First-principles data

monoclinic hafnium oxide, Hf-site Al neighboring O-site N (AlHf–NO), charge state +2, at the O site coordinated by 3 Hf at 2.04–2.14 Å; DFT (r2SCAN) (remark: such values missed their lab check, which had only other elements; the frozen core may make Hf's shifts 10 to 20% too large); defect-induced change in the 4f binding energy of one hafnium atom 2.7 Å from the center of the defect (initial-state model, relative to the perfect crystal): 0.50 eV; defect-induced change in the 4f binding energy of one hafnium atom 3.4 Å from the center of the defect (initial-state model, relative to the perfect crystal): 0.58 eV; initial-state Hf 4f BE shift vs. the perfect crystal (avg. of 2 atoms, 3.7 Å from defect center): 0.57 eV
HZO (Pc), Hf-site Al neighboring an O monovacancy (AlHf–VO), ferroelectric orthorhombic phase with alternating (001) planes of Hf and Zr, q = -1, at the O site neighboring 2 Hf at 2.13–2.25 Å and 2 Zr at 2.13–2.26 Å; DFT (r2SCAN) (remark: such values missed their lab check, which had only other elements; the frozen core may make Hf's shifts 10 to 20% too large); defect-induced change in the 4f binding energy of one hafnium atom 2.7 Å from the center of the defect (initial-state model, relative to the perfect crystal): -0.69 eV
hafnon (hafnium silicate), Si monovacancy (VSi), charge state -4; DFT (r2SCAN) (remark: such values missed their lab check, which had only other elements; the frozen core may make Hf's shifts 10 to 20% too large); initial-state Hf 4f BE shift vs. the perfect crystal (avg. of 2 atoms, 2.8 Å from defect center): -1.65 eV; initial-state Hf 4f BE shift vs. the perfect crystal (avg. of 2 atoms, 3.8 Å from defect center): -1.53 eV